Simulation summary

AM05 gives PdPtNi3 (Pm) (remark: doubtful: it includes the strain energy of another functional's geometry) an energy of mixing from Pt2Ni3 and Pd2Ni3 in the Pm structure of 3.336 meV/atom.